Q: What does PBEsol give for the (110) surface of ScTaMnCo (space group P4mm) (8.6 Å film) (remark: doubtful)?
A: The E_surf is 2.43 J m-2.

Q: What does PBE give for the (110) tetragonal TaNbWC3 surface (space group I4mm, no. 107) (t_film = 6.6 Å) (remark: doubtful: it includes the strain energy of another functional's geometry)?
A: The E_surf is 1.35 J m-2.

Task: estimate the PBEsol+D3(BJ) result for the (110) NaCl-type BaS surface (t_film = 11.4 Å).
Answer: E_surf 0.98 J m-2

Task: estimate the revPBE result for the (110) surface of zinc-blende GaSb (space group F-43m) (8.8 Å film) (remark: doubtful: it includes the strain energy of another functional's geometry).
Answer: E_surf 0.39 J m-2

Q: What does PBE+D3 give for the (010) surface of Li4GeSiS6 (space group Cm) (11.8 Å film) (remark: doubtful: it includes the strain energy of another functional's geometry)?
A: The E_surf is 0.41 J m-2.

Task: estimate the PBE result for the (11-20) L11 PtCu surface (t_film = 8.2 Å).
Answer: E_surf 1.90 J m-2

Q: What does revPBE give for the (010) surface of Ge2STe (space group Cm) (10.1 Å film) (remark: doubtful: it includes the strain energy of another functional's geometry)?
A: The E_surf is 0.25 J m-2.

Task: estimate the MACE-MPA-0 (machine-learned potential) result for the (100) surface of TiNbO4 (space group Cmmm) (13.1 Å film).
Answer: E_surf 0.52 J m-2